{"formula": "V3B4", "sg": "Immm", "case": "(100) surface, 7.4 Å film", "xc": "DFT (r2SCAN)", "work function [eV]": 4.59}
{"formula": "RuCu2Al6(10-10) slab", "sg": "No. 164", "case": "7.1 Å film", "xc": "DFT (PBE)", "density of states within about 0.2 eV of the Fermi level [states/eV per atom]": 0.476}